First-principles data

According to r²SCAN, interstitial H in Al3O3N (R-3m) has a binding energy for single-H insertion of -3.21 eV, a change in cell volume induced by one extra hydrogen atom of 2.7 Å^3 and a change in total magnetization of the cell upon insertion of one H atom of 1 μB.